Q: What does SG4 give for AgSb3 (space group P4/mmm)?
A: The volume is 24 Å³ per atom.